dehydrated surface of amorphous SiO2 bearing strained, exposed Si centers and 1.4 free OH groups per square nanometer, Si3H8 adsorbed, 1.45 nm² cell by optB88-vdW//r2SCAN+rVV10 (remark: not checked against measurements; one patch of a glass that a learned potential made; the slab has a lower form) → ΔE_ads for the molecularly adsorbed state (negative = stable) -0.78 eV